Calculated properties

r2SCAN gives MgSc (Fd-3m) an E_f of 0.09 eV atom⁻¹.
r²SCAN+rVV10 predicts that LiInSn2Se4 (C2/m) has a total magnetic moment per atom of 0.00 μB/atom.
r²SCAN+rVV10 predicts that BaCuBr3 (Cc) has a ρ of 4.93 g/cm3, an energy above the lowest-energy combination of other phases of 51 meV per atom and an atomisation energy per atom of 3.79 eV atom⁻¹.
r²SCAN+rVV10 predicts that CdNb2Ti (P4mm) has an E_f of 0.03 eV atom⁻¹.